Computed values

According to r²SCAN+U, Li2NiAlO4 [P2/m] (remark: the crystal is unstable) has a ΔE for O2 release of 1.53 eV per molecule.

According to r²SCAN+U, Sr2NdFe3O9 [P-3c1] has a ΔE for O2 release of 1.21 eV per molecule and a relative mass loss Δm/m_0 for the first O2 release step of 1.9 %.

At the a search for the first decomposition (r²SCAN), in part estimated by learned potentials level, LiTlO2 [I-42d] (remark: the crystal is unstable) shows a ΔE for O2 release of 1.49 eV per molecule.

At the r²SCAN+U level, Na2FeO4 [Cmcm] (remark: the crystal is unstable) shows a ΔE for O2 release of -1.28 eV per molecule.

According to DFT-r2SCAN, post-perovskite CaRhO3 has a ΔE for O2 release of 2.22 eV per molecule and a relative mass loss Δm/m_0 for the first O2 release step of 4.2 %.

According to r²SCAN+U, Fr2NaMnO4 [P21/m] has a ΔE for O2 release of 5.27 eV per molecule and a relative mass loss Δm/m_0 for the first O2 release step of 2.7 %.

According to r²SCAN+U, Ra3CoO5 [P63mc] (remark: the crystal is unstable) has a ΔE for O2 release of 2.61 eV per molecule.

According to r²SCAN+U, Li4Fe5(PO4)6 [P-1] (species: O2) has a ΔE for O2 release of 3.89 eV per molecule and a relative mass loss Δm/m_0 for the first O2 release step of 3.6 %.

According to DFT-r2SCAN, NaLa2RhO6 [P21/c] (species: O2) has a ΔE for O2 release of 1.49 eV per molecule and a relative mass loss Δm/m_0 for the first O2 release step of 1.6 %.

According to r²SCAN+U, Ba3Mn2O8 [R-3m] (remark: the crystal is unstable) has a ΔE for O2 release of 0.63 eV per molecule.

At the DFT-r2SCAN level, TlBa2O3F [P4/nmm] (remark: the crystal is unstable) shows a ΔE for O2 release of 2.59 eV per molecule.

According to DFT-r2SCAN, KRa2IO6 [R-3] has a ΔE for O2 release of 2.71 eV per molecule and a relative mass loss Δm/m_0 for the first O2 release step of 9.0 %.

At the DFT-r2SCAN level, Rb5TlO4 [P21/m] (remark: the crystal is unstable) shows a ΔE for O2 release of 4.33 eV per molecule.

According to DFT-r2SCAN, KAgO2 [Cmcm] (remark: the crystal is unstable) has a ΔE for O2 release of 0.90 eV per molecule.

At the rev-vdW-DF2 level, LiIO4 [P2/c] (species: O2, start: crystal) (remark: the crystal is unstable) shows a ΔE for O2 release of -1.36 eV per molecule.

At the DFT-r2SCAN level, Rb5IO6 [Cm] shows a ΔE for O2 release of 2.76 eV per molecule and a relative mass loss Δm/m_0 for the first O2 release step of 9.8 %.